Calculated properties

Calculations on Fe substituting for Cr (site 2 of 2) in Cr3C2 [Cmcm] (1 in 18) with r2SCAN yield a unit-cell edge length a of 2.802 Å, a unit-cell edge length b of 9.142 Å, a lattice parameter c of 6.860 Å, a mean dopant-site bond length (CN = 4) of 2.034 Å and a ΔV/V (per-atom volumes) of -0.336 %.

With r²SCAN+rVV10, we obtain for Mn2CoO6 (manganese cobalt oxide) [C2/m, #12] (remark: not the ground state) a unit-cell edge length a of 11.98 Å, a unit-cell edge length b of 2.840 Å, a lattice parameter c of 5.497 Å, a volumetric mass density of 4.788 g cm⁻³, a mean distance to the closest neighbouring atom of 1.878 Å and a conventional-cell β of 100.9 deg.

With r2SCAN, we obtain for RhNi4Cu15 intermetallic [P4/mmm, #123] a unit-cell edge length a of 3.564 Å and a lattice parameter c of 17.85 Å.

Calculations on Pt5Cu2Ga intermetallic [Pbam, #55] with r2SCAN yield a unit-cell edge length a of 5.393 Å, a unit-cell edge length b of 10.72 Å, a lattice parameter c of 3.937 Å, a volumetric mass density of 17.11 g cm⁻³, a mean distance to the closest neighbouring atom of 2.616 Å and a shortest interatomic distance of 2.582 Å.